Calculated properties

Compound, Space group, Theory, Magnetic moment per atom [μ_B/atom]
NbIrSn, F-43m, DFT (r2SCAN), 0.00